Computed values

We ran DFT (r2SCAN) on orthorhombic WMoO₅ (Amm2, no. 38) and found that its average volume per atom is 13.1 Å³/atom.